Relaxed structures from a DFT study of these cases:
- an O vacancy with added 2 H near the interface of Hf0.5Zr0.5O2/SiO2 on Si(001)
- an O vacancy near the interface of Hf0.5Zr0.5O2/SiO2 on Si(001)

They can include metastable forms and reference structures, such as a clean host or a free molecule. Learned potentials proposed many of the starting structures, and made any amorphous part.

A periodic cell (H6Hf17O129Si122Zr16), relaxed in r2SCAN:
290
Lattice="10.8885 0 0 0 10.8885 0 1.0861 -0.355 38.0228" pbc="T T T"
O 2.862 2.759 0.132
O 8.324 8.136 0.188
Si 4.038 3.888 0.275
Si 9.461 9.299 0.258
Si 1.602 1.76 0.406
Si 2.011 7.084 0.388
Si 4.115 9.418 0.426
Si 7.206 6.993 0.481
Si 7.514 1.825 0.57
Si 9.189 3.601 0.603
Si 0.243 8.179 1.544
Si 2.832 0.082 1.615
Si 5.676 2.81 1.649
Si 8.485 0.044 1.716
Si 3.034 5.488 1.722
Si 5.642 8.214 1.742
Si 0.11 2.784 1.849
Si 8.312 5.409 1.79
Si 4.277 1.405 2.978
Si 9.788 6.818 2.997
Si 1.535 9.557 3.002
Si 1.567 4.178 3.072
Si 4.35 6.825 3.132
Si 7.04 9.592 3.05
Si 9.791 1.316 3.194
Si 6.933 4.127 3.158
Si 5.632 0.047 4.386
Si 8.354 2.726 4.442
Si 2.933 2.76 4.383
Si 0.217 5.51 4.441
Si 2.917 8.21 4.389
Si 8.408 8.185 4.375
Si 0.26 -0.031 4.5
Si 5.651 5.486 4.54
Si 1.611 1.391 5.797
Si 6.986 1.381 5.788
Si 4.256 4.099 5.812
Si 9.737 4.109 5.781
Si 1.572 6.863 5.788
Si 7.063 6.854 5.814
Si 9.739 9.515 5.805
Si 4.289 9.562 5.77
Si 8.363 0.011 7.125
Si 0.216 2.744 7.142
Si 2.91 5.486 7.145
Si 5.664 8.207 7.148
Si 2.954 0.033 7.171
Si 5.641 2.744 7.15
Si 8.396 5.465 7.174
Si 0.209 8.173 7.175
Si 4.318 1.393 8.539
Si 9.72 1.373 8.489
Si 1.563 4.128 8.508
Si 7.004 4.095 8.514
Si 4.295 6.823 8.504
Si 1.573 9.542 8.514
Si 7.028 9.561 8.521
Si 9.748 6.819 8.553
Si 11.059 -0.008 9.847
Si 5.692 0.035 9.891
Si 8.352 2.716 9.87
Si 2.956 2.795 9.856
Si 5.647 5.457 9.876
Si 11.098 5.451 9.908
Si 2.951 8.189 9.875
Si 8.369 8.187 9.894
Si 1.565 1.389 11.098
Si 9.688 4.086 11.225
Si 1.588 6.827 11.242
Si 6.988 6.824 11.24
Si 4.35 9.542 11.223
Si 7.029 1.37 11.309
Si 4.317 4.117 11.295
Si 9.71 9.545 11.286
Si 2.958 0.086 12.434
Si 11.073 2.662 12.471
Si 2.967 5.524 12.638
Si 8.327 5.46 12.596
Si 11.109 8.177 12.603
Si 8.333 -0.031 12.716
Si 5.676 2.74 12.682
Si 5.679 8.185 12.655
Si 1.541 4.048 13.76
Si 1.663 9.603 13.789
Si 9.723 6.811 13.945
Si 4.281 1.315 13.952
Si 9.792 1.321 13.957
Si 7.001 4.132 14.069
Si 4.258 6.926 14.085
Si 7.005 9.487 14.173
Si 2.634 2.509 15.108
Si 10.927 5.188 15.1
Si 0.555 0.174 15.217
Si 8.723 2.967 15.204
Si 3.291 8.786 15.259
Si 5.104 10.411 15.264
Si 5.837 5.775 15.376
Si 8.237 7.847 15.472
O 1.563 1.389 15.626
O 9.835 4.085 15.71
O 7.055 6.774 15.819
H 0.812 5.836 16.182
O 8.161 2.167 16.517
O 3.072 3.254 16.484
O 11.234 10.268 16.642
H 5.38 -0.041 16.663
O 2.529 8.68 16.739
O 5.081 5.44 16.787
O 8.943 8.124 16.938
Si 1.324 9.374 17.605
O 6.419 3.529 17.852
Si 7.802 2.702 18.001
Si 2.537 3.346 18.011
O 1.016 3.977 18.034
O 9.993 5.923 18.012
Si 5.268 4.622 18.165
Si 9.803 7.526 18.186
O 11.26 8.223 18.238
O 9.159 3.477 18.498
Si 10.453 4.481 18.614
O 2.502 1.901 18.696
O 3.781 4.179 18.683
O 1.999 10.235 18.795
O 7.363 1.494 18.958
O 5.933 5.489 19.363
O 9.017 7.803 19.606
Si 2.109 0.7 19.703
O 6.549 10.02 19.913
O 9.086 0.073 20.192
Si 7.49 0.438 20.159
O 10.723 4.689 20.194
O 0.619 1.039 20.27
Si 6.352 5.153 20.896
O 3.085 0.596 20.96
Si 10.152 0.903 21.084
H 9.658 2.356 21.22
O 7.814 4.527 21.201
Si 9.205 8.115 21.185
Hf 5.922 8.741 21.274
O 5.247 4.123 21.52
O 6.349 6.655 21.538
O 10.409 9.061 21.543
O 7.245 1.097 21.618
O 3.23 5.702 21.8
Zr 9.763 4.687 21.85
O 4.057 8.201 21.92
O 9.367 6.691 22.041
O 7.839 8.622 21.991
O 2.758 3.136 22.247
Si 3.859 4.301 22.309
O 1.451 7.587 22.276
Si 2.946 7.139 22.453
O 10.289 0.47 22.631
O 5.449 10.176 22.552
H 8.54 2.201 22.742
Hf 3.077 1.117 22.945
O 11.257 4.668 23.194
Zr 11.49 9.191 23.233
O 2.431 9.955 23.257
O 4.999 1.883 23.364
Zr 7.586 6.719 23.397
Hf 6.568 0.767 23.477
O 8.489 2.147 23.719
O 1.306 1.743 23.769
O 6.435 5.078 23.838
O 3.897 4.483 23.983
O 8.832 4.957 23.977
O 3.328 7.18 24.113
O 5.865 7.648 24.09
Zr 4.345 9.214 24.109
Hf 1.865 3.674 24.324
Hf 10.417 1.408 24.515
O 8.774 7.488 24.836
O 11.474 7.765 24.759
O 3.617 0.356 24.947
Zr 10.48 5.938 24.872
O 6.096 10.183 24.909
O 10.721 10.392 24.926
Hf 5.019 5.965 25.04
Zr 7.429 3.705 25.055
O 6.689 1.727 25.379
Zr 4.429 2.313 25.465
O 10.945 3.189 25.466
O 1.465 5.47 25.516
O 5.599 4.096 26.031
O 2.628 3.002 26.129
Hf 2.163 7.337 26.1
O 3.687 8.823 26.053
O 6.733 6.304 26.33
O 8.474 9.78 26.463
O 3.807 6.109 26.618
O 9.838 6.038 26.744
Zr 6.639 -0.234 26.778
O 9.748 1.365 26.824
Hf 8.273 7.657 26.82
O 1.304 0.781 26.89
O 8.012 3.793 26.929
Hf 10.398 10.23 26.947
Zr 2.973 10.578 26.876
O 1.291 9.121 26.952
O 4.716 0.888 27.285
Hf 0.958 2.739 27.331
O 6.486 8.792 27.612
Zr 6.493 4.968 27.94
O 9.966 8.204 27.938
O 1.895 6.904 28.149
O 7.227 1.132 28.189
Hf 8.824 2.432 28.331
O 10.326 3.877 28.29
O 2.181 3.887 28.482
O 4.863 3.776 28.56
Zr 3.394 5.531 28.613
O 8.045 6.251 28.6
Hf 9.938 5.818 28.824
O 5.257 6.452 28.944
O 2.749 9.778 28.915
O 10.607 10.43 28.986
Zr 0.861 8.558 29.053
Zr 5.547 1.923 29.159
O 0.941 1.909 29.416
O 7.305 3.47 29.383
Hf 5.79 8.381 29.468
O 5.391 10.498 29.674
O 3.708 1.533 29.91
O 10.976 7.004 30.142
O 9.241 1.889 30.265
Hf 2.372 3.012 30.313
O 7.413 8.272 30.445
O 2.937 5.158 30.511
Hf 3.592 10.391 30.559
Zr 10.891 0.556 30.688
O 9.547 4.694 30.799
O 4.394 8.501 30.952
O 0.938 9.396 30.98
O 5.826 2.553 31.268
Zr 7.902 3.266 31.407
O 1.993 0.911 31.678
O 1.039 3.707 31.733
Si 10.566 4.535 32.034
Si 7.716 8.455 32.018
O 7.069 4.977 32.114
O 3.497 3.386 32.172
Hf 11.161 7.91 32.226
O 9.174 7.9 32.304
O 9.872 0.164 32.388
O 2.387 7.253 32.352
O 7.454 10 32.396
Si 4.856 2.629 32.579
Zr 2.516 5.212 32.58
O 7.787 1.755 32.683
O 11.217 5.857 32.681
O 6.503 7.632 32.821
O 3.227 9.875 32.769
Si 8.387 0.299 33.008
O 4.309 1.143 32.972
O 4.736 5.985 33.044
Hf 4.061 7.994 33.026
Si 2.789 0.517 33.066
O 9.762 3.63 33.147
Si 6.387 5.977 33.156
O 5.458 3.356 33.914
O 11.198 8.766 34.01
O 1.955 0.82 34.382
O 2.426 5.258 34.539
O 8.237 0.123 34.628
O 7.215 5.868 34.56
Si 9.989 3.478 34.803
O 3.425 7.673 34.896
O 11.513 2.915 35.141
O 8.789 2.558 35.338
O 9.265 7.509 35.32
O 3.491 2.598 35.399
Si 5.117 2.853 35.447
O 9.658 4.956 35.361
Si 10.755 8.194 35.446
Si 1.967 1.995 35.511
Si 8.499 6.098 35.542
Si 2.451 6.526 35.544
O 6.197 1.626 35.616
Si 7.807 1.296 35.65
O 11.833 7.053 35.833
O 5.438 3.862 36.693
O 10.795 9.281 36.684
O 1.879 1.305 36.977
O 2.879 5.945 37.001
O 7.871 6.032 37.041
O 8.163 0.825 37.144
H 5.851 9.634 37.238
H 10.759 3.663 37.294
O 4.114 7.931 37.974

A periodic cell (H6Hf17O129Si122Zr16), relaxed in r2SCAN:
290
Lattice="10.8885 0 0 0 10.8885 0 1.0861 -0.355 38.0228" pbc="T T T"
O 2.865 2.762 0.136
O 8.329 8.139 0.189
Si 4.04 3.892 0.282
Si 9.462 9.306 0.26
Si 1.604 1.764 0.411
Si 2.014 7.092 0.395
Si 4.121 9.424 0.431
Si 7.208 6.999 0.485
Si 7.516 1.828 0.575
Si 9.191 3.603 0.607
Si 0.245 8.186 1.547
Si 2.836 0.085 1.619
Si 8.487 0.047 1.721
Si 5.679 2.813 1.654
Si 3.035 5.492 1.726
Si 5.646 8.218 1.748
Si 8.315 5.413 1.792
Si 0.112 2.788 1.854
Si 4.281 1.407 2.983
Si 9.792 6.82 2.999
Si 1.539 9.56 3.006
Si 1.57 4.18 3.076
Si 4.354 6.827 3.135
Si 7.044 9.594 3.056
Si 9.795 1.317 3.198
Si 6.937 4.13 3.161
Si 5.636 0.048 4.391
Si 8.357 2.727 4.445
Si 2.936 2.761 4.387
Si 0.22 5.511 4.444
Si 2.921 8.21 4.392
Si 8.413 8.186 4.379
Si 0.264 -0.03 4.504
Si 5.654 5.487 4.543
Si 1.616 1.39 5.801
Si 6.991 1.381 5.79
Si 4.261 4.099 5.814
Si 9.742 4.109 5.784
Si 1.577 6.863 5.79
Si 7.067 6.853 5.816
Si 9.745 9.514 5.808
Si 4.293 9.561 5.773
Si 8.368 0.011 7.126
Si 0.22 2.743 7.145
Si 2.916 5.486 7.147
Si 2.958 0.031 7.174
Si 5.645 2.743 7.152
Si 8.4 5.463 7.177
Si 0.214 8.172 7.177
Si 5.668 8.205 7.15
Si 4.324 1.389 8.541
Si 9.725 1.37 8.492
Si 1.569 4.125 8.508
Si 7.008 4.092 8.516
Si 4.301 6.82 8.508
Si 1.579 9.539 8.517
Si 7.035 9.559 8.52
Si 9.754 6.816 8.553
Si 11.064 -0.013 9.85
Si 5.699 0.031 9.892
Si 8.354 2.711 9.872
Si 2.96 2.791 9.854
Si 11.104 5.447 9.907
Si 5.652 5.453 9.88
Si 2.958 8.186 9.879
Si 8.375 8.185 9.893
Si 1.571 1.385 11.098
Si 9.692 4.081 11.222
Si 1.593 6.822 11.242
Si 6.997 6.822 11.239
Si 4.36 9.539 11.226
Si 7.035 1.362 11.312
Si 4.321 4.109 11.294
Si 9.714 9.539 11.289
Si 2.969 0.085 12.434
Si 11.072 2.654 12.467
Si 2.969 5.513 12.636
Si 8.339 5.459 12.594
Si 11.115 8.171 12.604
Si 8.338 -0.041 12.722
Si 5.678 2.73 12.681
Si 5.691 8.18 12.658
Si 1.539 4.037 13.753
Si 1.675 9.598 13.781
Si 4.287 1.31 13.962
Si 9.798 1.312 13.96
Si 9.738 6.801 13.951
Si 7.009 4.125 14.053
Si 4.267 6.912 14.077
Si 7.016 9.476 14.186
Si 2.63 2.505 15.107
Si 10.932 5.169 15.11
Si 0.566 0.162 15.215
Si 8.72 2.959 15.196
Si 3.298 8.765 15.246
Si 5.108 10.397 15.269
Si 5.847 5.76 15.366
Si 8.253 7.827 15.485
O 1.571 1.378 15.639
O 9.832 4.071 15.711
O 7.063 6.759 15.811
H 0.815 5.8 16.204
O 8.128 2.167 16.499
O 3.045 3.298 16.463
O 11.239 10.234 16.627
H 5.377 -0.059 16.671
O 2.524 8.63 16.716
O 5.101 5.417 16.777
O 8.958 8.065 16.959
Si 1.33 9.335 17.585
O 6.407 3.506 17.898
Si 7.788 2.67 17.998
Si 2.554 3.34 18.008
O 1.018 3.918 18.107
O 10.027 5.876 18.069
Si 5.268 4.622 18.169
Si 9.82 7.48 18.212
O 11.269 8.198 18.246
O 9.149 3.432 18.498
O 2.642 1.867 18.641
O 3.775 4.2 18.677
Si 10.448 4.423 18.676
O 2.03 10.207 18.756
O 7.365 1.424 18.913
O 5.916 5.502 19.365
Si 2.034 0.718 19.597
O 9.034 7.763 19.628
O 11.352 1.137 19.798
O 6.488 9.957 19.877
Si 7.439 0.367 20.121
O 9.03 -0.058 20.153
O 10.662 4.592 20.269
Si 10.118 0.943 20.78
Si 6.309 5.14 20.9
O 2.757 0.635 21.017
H 9.539 2.301 21.029
O 7.759 4.493 21.196
Si 9.179 8.035 21.217
Hf 5.901 8.719 21.29
O 5.2 4.105 21.508
O 7.212 1.037 21.566
O 6.3 6.628 21.566
O 10.339 9.005 21.644
O 3.217 5.707 21.83
Zr 9.67 4.558 21.918
O 4.037 8.209 21.943
O 9.322 6.601 22.049
O 7.809 8.564 21.998
O 10.634 0.5 22.289
O 2.716 3.148 22.268
Si 3.833 4.297 22.325
O 1.443 7.587 22.304
Si 2.937 7.143 22.483
O 5.443 10.186 22.546
H 11.331 1.148 22.63
Hf 3.047 1.137 22.993
O 11.212 4.64 23.23
O 4.986 1.883 23.347
Zr 11.491 9.188 23.258
O 2.44 9.958 23.314
Hf 6.611 0.812 23.449
Zr 7.569 6.698 23.412
O 1.169 1.774 23.748
O 6.42 5.054 23.846
O 8.538 2.131 23.885
O 3.885 4.47 24.002
O 8.815 4.961 24.016
O 3.328 7.189 24.137
O 5.854 7.642 24.103
Zr 4.364 9.225 24.113
Hf 1.848 3.684 24.346
Hf 10.254 1.567 24.733
O 8.765 7.485 24.848
O 11.455 7.797 24.791
O 10.581 10.474 24.837
Zr 10.474 5.95 24.88
O 6.121 10.198 24.872
O 3.606 0.39 24.971
Zr 7.438 3.66 25.037
Hf 5.016 5.955 25.054
O 6.598 1.722 25.403
Zr 4.418 2.345 25.449
O 1.483 5.507 25.493
O 10.956 3.277 25.571
O 5.591 4.103 26.052
Hf 2.178 7.355 26.103
O 3.692 8.858 26.066
O 2.624 3.018 26.157
O 6.715 6.324 26.34
O 8.446 9.784 26.471
O 3.808 6.118 26.636
Zr 6.616 -0.209 26.751
O 1.261 0.8 26.848
O 9.698 1.367 26.802
O 9.851 6.041 26.76
Hf 8.253 7.668 26.821
O 8.006 3.787 26.928
O 1.288 9.147 26.928
Hf 10.388 10.209 26.895
Zr 2.952 10.606 26.876
O 4.688 0.912 27.309
Hf 0.99 2.761 27.393
O 6.456 8.814 27.608
Zr 6.487 4.968 27.926
O 9.967 8.236 27.905
O 7.212 1.135 28.193
O 1.922 6.954 28.162
Hf 8.799 2.437 28.345
O 10.317 3.866 28.317
O 2.184 3.929 28.519
O 4.859 3.794 28.581
Zr 3.408 5.572 28.64
O 8.039 6.263 28.596
Hf 9.924 5.809 28.829
O 2.718 9.822 28.917
O 10.592 10.466 28.945
O 5.266 6.469 28.956
Zr 0.84 8.581 29.038
Zr 5.533 1.931 29.162
O 0.966 1.917 29.422
O 7.303 3.477 29.39
Hf 5.787 8.405 29.467
O 5.379 10.517 29.691
O 3.705 1.552 29.935
O 10.959 7.018 30.125
O 9.24 1.897 30.27
Hf 2.383 3.035 30.341
O 7.414 8.3 30.44
O 2.952 5.176 30.538
Hf 3.579 10.405 30.563
Zr 10.88 0.562 30.672
O 9.536 4.702 30.811
O 4.374 8.51 30.943
O 0.904 9.411 30.966
O 5.819 2.568 31.279
Zr 7.891 3.278 31.418
O 1.981 0.922 31.685
O 1.033 3.724 31.74
Si 10.557 4.547 32.044
Si 7.708 8.468 32.016
O 7.059 4.987 32.123
O 3.489 3.397 32.198
Hf 11.148 7.924 32.224
O 9.162 7.903 32.306
O 9.867 0.167 32.378
O 2.373 7.269 32.357
O 7.447 10.01 32.407
Si 4.851 2.638 32.591
Zr 2.507 5.229 32.595
O 7.787 1.764 32.687
O 11.206 5.873 32.684
O 6.491 7.643 32.812
O 3.214 9.886 32.768
Si 8.388 0.307 33.01
O 4.301 1.15 32.978
Hf 4.052 8.008 33.023
Si 2.779 0.528 33.07
O 4.726 5.997 33.054
O 9.759 3.64 33.158
Si 6.378 5.991 33.161
O 5.46 3.361 33.925
O 11.188 8.777 34.008
O 1.95 0.83 34.389
O 8.246 0.134 34.631
O 2.419 5.272 34.551
O 7.21 5.888 34.563
Si 9.987 3.489 34.814
O 3.42 7.689 34.896
O 11.512 2.926 35.149
O 8.787 2.569 35.349
O 9.261 7.522 35.324
O 3.491 2.605 35.407
O 9.654 4.968 35.367
Si 10.749 8.208 35.447
Si 1.966 2.004 35.519
Si 5.118 2.857 35.456
Si 8.494 6.111 35.546
O 6.198 1.628 35.622
Si 2.448 6.544 35.551
Si 7.81 1.303 35.656
O 11.83 7.071 35.836
O 5.441 3.866 36.7
O 10.79 9.295 36.686
O 1.879 1.312 36.983
O 2.877 5.96 37.005
O 7.866 6.043 37.045
O 8.166 0.828 37.148
H 5.858 9.639 37.244
H 10.761 3.665 37.298
O 4.121 7.937 37.98

A periodic cell (H6Hf17O129Si122Zr16, charge +1, net moment 1 μB), relaxed in r2SCAN:
290
Lattice="10.8885 0 0 0 10.8885 0 1.0861 -0.355 38.0228" pbc="T T T"
O 2.862 2.75 0.113
O 8.325 8.125 0.178
Si 4.035 3.88 0.282
Si 9.457 9.293 0.273
Si 1.601 1.754 0.404
Si 2.007 7.076 0.399
Si 4.111 9.408 0.425
Si 7.205 6.987 0.487
Si 7.511 1.817 0.577
Si 9.184 3.59 0.604
Si 2.828 0.071 1.612
Si 0.239 8.169 1.551
Si 8.477 0.034 1.723
Si 5.671 2.799 1.653
Si 3.029 5.476 1.727
Si 5.638 8.205 1.743
Si 0.107 2.774 1.847
Si 8.309 5.399 1.791
Si 4.271 1.392 2.978
Si 9.783 6.804 2.999
Si 1.533 9.547 3.003
Si 1.562 4.165 3.075
Si 4.349 6.813 3.133
Si 7.034 9.579 3.054
Si 9.789 1.305 3.194
Si 6.93 4.116 3.158
Si 5.626 0.033 4.387
Si 2.928 2.744 4.384
Si 8.35 2.713 4.441
Si 0.211 5.495 4.443
Si 2.913 8.196 4.388
Si 8.403 8.171 4.376
Si 5.646 5.472 4.541
Si 0.256 10.844 4.5
Si 1.607 1.375 5.797
Si 6.982 1.366 5.785
Si 4.253 4.083 5.811
Si 9.733 4.094 5.78
Si 1.568 6.848 5.785
Si 7.058 6.839 5.814
Si 4.284 9.546 5.77
Si 9.735 9.499 5.803
Si 8.357 -0.005 7.12
Si 0.21 2.727 7.14
Si 5.637 2.726 7.148
Si 2.905 5.469 7.141
Si 5.657 8.19 7.146
Si 2.948 0.015 7.17
Si 8.391 5.447 7.173
Si 0.205 8.157 7.172
Si 4.313 1.373 8.535
Si 9.714 1.354 8.485
Si 1.559 4.108 8.503
Si 7.002 4.075 8.512
Si 4.289 6.803 8.499
Si 9.745 6.8 8.548
Si 1.568 9.523 8.513
Si 7.023 9.544 8.514
Si 11.053 -0.025 9.844
Si 2.949 2.773 9.85
Si 5.686 0.015 9.886
Si 8.349 2.693 9.869
Si 5.638 5.434 9.869
Si 11.093 5.428 9.902
Si 2.944 8.166 9.871
Si 8.365 8.171 9.883
Si 1.559 1.371 11.098
Si 9.69 4.058 11.223
Si 1.581 6.801 11.237
Si 6.984 6.804 11.22
Si 4.343 9.521 11.215
Si 7.022 1.348 11.304
Si 4.311 4.09 11.287
Si 9.702 9.526 11.278
Si 2.953 0.064 12.428
Si 11.076 2.641 12.484
Si 8.318 5.436 12.572
Si 2.96 5.491 12.631
Si 5.676 8.16 12.637
Si 11.098 8.153 12.589
Si 8.326 -0.053 12.711
Si 5.666 2.713 12.678
Si 1.549 4.023 13.784
Si 1.655 9.574 13.773
Si 9.71 6.781 13.921
Si 4.275 1.287 13.953
Si 9.78 1.297 13.962
Si 6.995 4.115 14.049
Si 4.262 6.891 14.06
Si 6.992 9.461 14.158
Si 2.632 2.466 15.13
Si 10.918 5.174 15.092
Si 0.547 0.139 15.205
Si 8.716 2.964 15.188
Si 3.288 8.736 15.223
Si 5.091 10.372 15.257
Si 5.83 5.745 15.368
Si 8.216 7.812 15.436
O 1.548 1.354 15.631
O 9.829 4.074 15.718
O 7.041 6.746 15.84
H 0.788 5.84 16.176
O 8.123 2.195 16.51
O 3.076 3.142 16.547
O 11.25 10.229 16.641
H 5.362 -0.092 16.662
O 2.514 8.578 16.701
O 5.055 5.382 16.771
O 8.959 8.104 16.893
Si 1.349 9.316 17.565
Si 7.804 2.708 18
O 6.428 3.549 17.953
O 1.017 3.991 18.042
O 9.994 5.906 18.017
Si 2.513 3.308 18.05
Si 9.804 7.508 18.134
Si 5.24 4.621 18.177
O 11.25 8.223 18.265
O 9.167 3.458 18.516
Si 10.452 4.467 18.614
O 3.773 4.126 18.718
O 2.102 10.17 18.732
O 2.345 1.906 18.825
O 7.4 1.471 18.934
O 5.86 5.563 19.356
O 8.982 7.774 19.551
Si 2.041 0.591 19.694
O 6.367 10.079 19.897
Si 7.389 0.439 20.145
O 8.913 -0.149 20.172
O 11.377 0.644 20.235
O 10.7 4.661 20.212
Si 6.318 5.257 20.877
O 2.975 0.546 21.003
Si 10.234 -0.103 21.054
H 9.79 2.587 21.102
Si 9.156 8.122 21.101
O 7.808 4.704 21.195
Hf 5.86 8.816 21.294
O 10.449 9.128 21.319
O 5.247 4.209 21.534
O 6.306 6.751 21.542
O 7.197 1.125 21.587
H 9.194 2.473 21.558
O 3.184 5.756 21.824
Zr 9.744 4.764 21.868
O 7.853 8.7 21.926
O 4.007 8.27 21.95
O 9.434 6.809 22.05
O 2.791 3.16 22.267
Si 3.857 4.365 22.316
O 1.405 7.657 22.316
Si 2.906 7.196 22.485
O 10.267 0.276 22.62
O 5.41 10.257 22.584
Hf 3.062 1.126 22.924
O 11.27 4.753 23.191
Zr 11.481 9.238 23.345
O 2.385 9.982 23.338
O 4.982 1.937 23.413
Zr 7.58 6.753 23.388
Hf 6.627 0.86 23.484
O 1.28 1.795 23.687
O 6.463 5.108 23.843
O 8.505 2.128 23.902
O 3.868 4.533 23.987
O 8.856 5.025 23.952
O 3.322 7.228 24.132
O 5.868 7.682 24.094
Zr 4.387 9.247 24.146
Hf 1.816 3.744 24.295
Hf 10.339 1.468 24.491
O 8.763 7.537 24.832
O 11.47 7.827 24.82
Zr 10.463 6.002 24.898
O 6.159 10.221 24.891
O 3.629 0.391 24.96
Zr 7.5 3.684 25.027
O 10.731 10.455 24.96
Hf 5.038 5.977 25.051
O 6.606 1.757 25.427
O 10.963 3.213 25.441
Zr 4.479 2.33 25.514
O 1.458 5.51 25.509
O 5.605 4.1 26
O 2.631 3.016 26.061
Hf 2.191 7.358 26.133
O 3.714 8.86 26.078
O 6.732 6.335 26.336
O 8.492 9.828 26.487
O 3.814 6.119 26.614
Zr 6.664 -0.199 26.784
O 9.8 1.408 26.85
O 9.826 6.065 26.75
Hf 8.272 7.696 26.838
O 1.353 0.802 26.924
O 8.03 3.805 26.914
Zr 2.982 10.587 26.938
O 1.315 9.147 26.975
Hf 10.419 10.27 26.973
O 4.704 0.938 27.282
Hf 0.971 2.757 27.328
O 6.493 8.821 27.606
Zr 6.519 4.982 27.93
O 9.975 8.232 27.938
O 7.24 1.173 28.183
O 1.93 6.93 28.163
O 10.35 3.91 28.28
Hf 8.85 2.462 28.356
O 4.9 3.783 28.54
O 2.233 3.871 28.451
Zr 3.417 5.538 28.627
O 8.044 6.285 28.599
Hf 9.934 5.836 28.851
O 5.271 6.462 28.939
O 2.765 9.808 28.942
O 10.623 10.45 29.002
Zr 0.865 8.576 29.078
Zr 5.578 1.956 29.201
O 0.937 1.935 29.413
O 7.335 3.505 29.392
Hf 5.801 8.393 29.472
O 5.416 10.527 29.663
O 3.728 1.559 29.912
O 10.986 7.013 30.138
O 9.254 1.91 30.277
Hf 2.372 3.022 30.315
O 7.422 8.279 30.444
O 2.929 5.157 30.498
Hf 3.632 10.42 30.582
Zr 10.905 0.573 30.712
O 9.564 4.719 30.793
O 4.417 8.527 30.951
O 0.926 9.408 30.995
O 5.839 2.579 31.271
Zr 7.922 3.29 31.437
O 2.002 0.927 31.67
O 1.044 3.717 31.738
Si 10.577 4.551 32.038
Si 7.722 8.464 32.021
O 7.074 4.997 32.112
O 3.506 3.401 32.164
O 2.4 7.264 32.346
O 9.181 7.906 32.3
Hf 11.168 7.927 32.258
O 9.875 0.182 32.393
O 7.462 10.012 32.384
Si 4.862 2.645 32.584
Zr 2.529 5.224 32.595
O 7.785 1.762 32.679
O 11.228 5.871 32.684
O 6.506 7.645 32.822
O 3.23 9.887 32.762
O 4.316 1.147 32.939
Si 8.386 0.307 33.015
O 4.738 5.997 33.039
Hf 4.066 8.005 33.045
Si 2.792 0.529 33.066
O 9.751 3.645 33.133
Si 6.391 5.991 33.162
O 5.462 3.365 33.917
O 11.196 8.785 34.025
O 1.955 0.83 34.374
O 2.431 5.267 34.54
O 8.231 0.124 34.627
O 7.214 5.878 34.561
Si 9.985 3.483 34.802
O 3.424 7.676 34.897
O 11.512 2.922 35.12
O 8.783 2.558 35.32
O 9.657 4.962 35.348
O 9.264 7.515 35.314
O 3.489 2.604 35.38
Si 1.965 2.004 35.511
Si 5.117 2.858 35.455
Si 8.499 6.104 35.549
Si 10.749 8.203 35.463
O 6.194 1.626 35.606
Si 2.449 6.53 35.558
Si 7.804 1.298 35.655
O 11.83 7.055 35.821
O 5.438 3.863 36.696
O 10.796 9.284 36.697
O 1.876 1.309 36.969
O 2.872 5.941 37.005
O 7.871 6.028 37.041
O 8.164 0.829 37.142
H 5.846 9.621 37.234
H 10.743 3.643 37.287
O 4.111 7.919 37.971
